Simulation summary

Compound	Space group	Case	Functional	Result
PdAuIn4	P4/mmm, No. 123	-	optB88-vdW	DOS within ~0.2 eV of EF 0.373 states/eV per atom
Sr2RuGa	R3m, No. 160	external pressure of 1.5 GPa	PET-OMAD-S (machine-learned potential)	lowest zone-center optical phonon frequency (negative if imaginary) 71.86 cm-1